When an O atom (bonded to 1 In, 1 Ga and 2 Zn; 3.90 Å from the defect) at an O vacancy holding one H (charge -1; as H on metal; the missing O was bonded to 3 Ga; nearest metals Ga at 1.9 Å, Ga at 2.4 Å, Ga at 2.5 Å, Ga at 2.7 Å and Zn at 3.4 Å) in InGaZnO4 (amorphous, quench rate = 3 K/ps) is calculated with r2SCAN (remark: such values missed their lab check; a learned potential made the glass; it may ionize in a larger cell; metals trap two of the electrons, and in HSE06 such forms are almost never as stable as charge +1), the ¹⁷O NMR quadrupolar coupling parameter C_Q is -2.45 MHz and the quadrupolar asymmetry parameter η_Q is 0.84.